With r2SCAN+U+rVV10, we obtain for KCaCo2Cl8 (P-1) a Ca quadrupolar coupling magnitude of 0.630 MHz, a highest-frequency Ca NQR line of 0.126 MHz, a Co-site V_zz of -5.90 ×10²¹ V/m², a η_Q(Co) of 0.08, a Co quadrupolar coupling magnitude of 59.9 MHz and a highest-frequency Co NQR line of 12.8 MHz. Calculations on SrCa2AgN (P4/mmm) with r2SCAN+rVV10 yield a N quadrupolar coupling magnitude of 0.134 MHz and a highest-frequency N NQR line of 0.100 MHz.